Simulation summary

Crystal & Case & Functional & Remark & Binding energy offset of the hafnium 4f7/2 photoemission peak from the substrate's own peak [eV] \\
\hline
bare monoclinic-phase HfO2 (001) substrate & surface Hf atom (bonded to 6 O, and to O of the adsorbate; 1.1 Å below the adsorbate-free surface's top heavy atom) beside intact adsorbed MeOH, coverage 0.95 × 10¹⁴ cm⁻² & HSE06 ΔSCF on r2SCAN+rVV10 geometries & its lab check passed, but had no case like this; the surface is metastable, as it has a lower form; at best metastable, as a reacted form is lower; less sure for a transition metal in a compound & 0.13 \\